Q: What does r2SCAN+rVV10 give for the anti-anatase-type Mo2N(100)/Pt(111) interface?
A: The metal–substrate distance is 2.25 Å.

Task: estimate the r2SCAN+rVV10 result for In(101) on YVO4(110) (zircon structure).
Answer: metal–substrate distance 2.44 Å

Q: What does r2SCAN+rVV10 give for the rock salt-type KBr(110)/TiN(001) interface?
A: The metal–substrate distance is 2.96 Å.

Task: estimate the r2SCAN+rVV10 result for W(110) on CaF2(111) (fluorite structure).
Answer: metal–substrate distance 2.25 Å

Q: What does r2SCAN+rVV10 give for Pd(111) on NaTaO3(010) (orthorhombic perovskite structure)?
A: The metal–substrate distance is 2.22 Å.

Task: estimate the r2SCAN+rVV10 result for the SiC(10−10) (4H type)/CoAl(110) interface.
Answer: metal–substrate distance 1.52 Å

Q: What does r2SCAN+rVV10 give for the berlinite-type GaPO4(01−12)/Au(111) interface?
A: The metal–substrate distance is 2.54 Å.

Q: What does r2SCAN+rVV10 give for Sn(100) on BaO-ended BaSnO3(001) (cubic perovskite structure)?
A: The metal–substrate distance is 2.77 Å.

Q: What does r2SCAN+rVV10 give for Ru(0001) on BaF2(111) (fluorite structure)?
A: The metal–substrate distance is 2.32 Å.

Task: estimate the r2SCAN+rVV10 result for the TiO2-ended cubic perovskite-type BaTiO3(001)/Sb(0001) interface.
Answer: metal–substrate distance 2.28 Å

Q: What does r2SCAN+rVV10 give for the B-ended CuAl2-type Mo2B(001)/Zr(0001) interface?
A: The metal–substrate distance is 1.57 Å.

Task: estimate the r2SCAN+rVV10 result for Pd(111) on Na2O(111) (antifluorite structure).
Answer: metal–substrate distance 2.60 Å